Neutral Vac_La in La2YSb2 (lanthanum yttrium antimonide) (space group P4/mbm) (30-atom supercell, referenced to the pure elements) was studied in r2SCAN+SOC (remark: doubtful: it includes the strain energy of another functional's geometry), where its formation energy equals 2.13 eV.
Within HLE17, neutral Se_Nb in Na3NbS2Se2 (space group Fmm2) (32 atoms per supercell) is found to have a total magnetic moment per cell of 1 μ_B and a maximum site-projected spin moment of 0.288 μ_B.